| formula | system | theory | remark | log base 10 of the number of barrier crossings per second per open site from the gas at 25 °C and 1 Torr | log base 10 of the number of barrier crossings per second per open site from the gas at 250 °C and 1 Torr | log base 10 of the number of barrier crossings per second per open site from the gas at 600 °C and 1 Torr | base-10 logarithm of the first-order rate constant in s⁻¹ for reaction of the adsorbed reactant at 25 °C | base-10 logarithm of the first-order rate constant in s⁻¹ for reaction of the adsorbed reactant at 250 °C | base-10 logarithm of the first-order rate constant in s⁻¹ for reaction of the adsorbed reactant at 600 °C |
|---|---|---|---|---|---|---|---|---|---|
| β-Si3N4(0001) with 6.0 NH2 and 6.0 NH per nm² | etch step (*N)2(*NH)SiCl + Cl2(g) → (*N)(*NH)SiCl2 + *NCl (Cl2 breaking the Si-N back bond (to *N)), 1.50 nm² cell | transition-state theory on HSE06-D3(BJ)//r2SCAN+rVV10 | r2SCAN+rVV10 missed its lab check on barriers; a lower path may exist | -50.8 | -28.4 | -16.2 | -49.0 | -22.8 | -8.8 |